Simulation summary

r2SCAN meta-GGA predicts that tetragonal Fe2GeS4 in I-4 has a net moment of 0.00 μB per atom.
HSE06 hybrid DFT predicts that ilmenite-type ZnTiO3 in R-3 has a net moment of 0.00 μB per atom.
HSE06 hybrid DFT predicts that rhombohedral Al3LaO9Sr3 in R3c has a net moment of 0.00 μB per atom.
r2SCAN meta-GGA predicts that Pb3O2(SO4) in P21/m has a net moment of 0.00 μB per atom.
revTPSS gives trigonal CrN2V in P-3m1 a net moment of 0.00 μB per atom.
r2SCANh predicts that monoclinic I3Zn in C2 has a net moment of 0.00 μB per atom.
r2SCAN meta-GGA gives trigonal Fe2Ir3Sn in P-3m1 a net moment of 0.00 μB per atom.
rev-vdW-DF2 gives 3R-CaSi2 in R-3m a net moment of 0.00 μB per atom.
r2SCAN meta-GGA gives triclinic Hf3O8Zr in P1 a net moment of 0.00 μB per atom.
r2SCAN+U predicts that monoclinic Nd2O6W in C2/c (remark: 4f moments left out) has a net moment of 0.00 μB per atom.
r2SCAN meta-GGA predicts that tetragonal Pa2Ru4SnZn in P4/mmm has a net moment of 0.00 μB per atom.
r2SCAN+rVV10 predicts that monoclinic In7S7Se2 in C2/m has a net moment of 0.00 μB per atom.
HSE06 hybrid DFT predicts that monoclinic Ga3Mg3N5 in P21/c has a net moment of 0.00 μB per atom.
r2SCAN meta-GGA predicts that cubic AuBr6CsSi2 in Pa-3 has a net moment of 0.00 μB per atom.
r2SCAN+rVV10 predicts that orthorhombic Ga2NaNi in Cmcm has a net moment of 0.00 μB per atom.
r2SCAN meta-GGA predicts that hexagonal InS2Ti in P63/mmc has a net moment of 0.00 μB per atom.